Simulation summary

When B4N2AsP (space group Pm, #6) is calculated with r2SCAN, the shortest As nearest-neighbour distance is 1.945 Å and the longest As bond length in the first coordination shell is 2.029 Å.
When CsK2AsO4 (space group I-42m) is calculated with r2SCAN (remark: doubtful: two programs disagree under PBEsol), the shortest As nearest-neighbour distance is 1.702 Å and the longest As bond length in the first coordination shell is 1.702 Å.